DFT results

Ba on Hf's site next to N on O's site in monoclinic HfO2 [P21/c] (in its lowest form at each charge) was studied in DFT-HSE06 (remark: the supercell may bias an open shell's anisotropy; not checked against measurements), where its ε(+2/-1) − E_VBM at ΔV/V = -1.5% (hydrostatic) equals 2.022 eV, its ε(+2/-1) − E_VBM at ΔV/V = +1.5% (hydrostatic) equals 1.968 eV, its (+2/-1) charge transition level above the VBM at -2% biaxial strain in the (001) plane equals 2.065 eV, its (+2/-1) charge transition level above the VBM at +2% biaxial strain in the (001) plane equals 1.998 eV, its ε(+2/-1) − E_VBM under [100] uniaxial stress at -1% strain equals 2.004 eV and its ε(+2/-1) − E_VBM under [100] uniaxial stress at +1% strain equals 1.983 eV.
Zn_Ga-Mn_Ga in gallium mononitride (GaN) (in its lowest form at each charge) was studied in DFT-HSE06 (remark: not checked against measurements), where its ε(0/-1) − E_VBM at ΔV/V = -1.5% (hydrostatic) equals 1.391 eV, its ε(0/-1) − E_VBM at ΔV/V = +1.5% (hydrostatic) equals 1.305 eV, its (0/-1) charge transition level above the VBM at -2% biaxial strain in the (001) plane equals 1.322 eV, its (0/-1) charge transition level above the VBM at +2% biaxial strain in the (001) plane equals 1.165 eV, its (0/-1) charge transition level above the VBM at -1% strain under uniaxial stress along [100], most favorable defect orientation equals 1.331 eV and its (0/-1) charge transition level above the VBM at +1% strain under uniaxial stress along [100], most favorable defect orientation equals 1.328 eV.
Cl_C-As_Si in 4H-carborundum [P63mc] (in its lowest form at each charge) was studied in DFT-HSE06 (remark: its two charges lie on unlike sites or axes; not checked against measurements), where its ε(+2/+1) − E_VBM at ΔV/V = -1.5% (hydrostatic) equals 2.317 eV, its ε(+2/+1) − E_VBM at ΔV/V = +1.5% (hydrostatic) equals 2.272 eV, its (+2/+1) charge transition level above the VBM at -2% biaxial strain in the (001) plane equals 2.171 eV, its (+2/+1) charge transition level above the VBM at +2% biaxial strain in the (001) plane equals 2.217 eV, its (+2/+1) charge transition level above the VBM at -1% strain under uniaxial stress along [100], most favorable defect orientation equals 2.223 eV and its (+2/+1) charge transition level above the VBM at +1% strain under uniaxial stress along [100], most favorable defect orientation equals 2.264 eV.